[r2SCAN meta-GGA] Li4Al3 in Immm: lowest optical-branch frequency at the BZ center (negative for an imaginary mode) = -54.97 cm^-1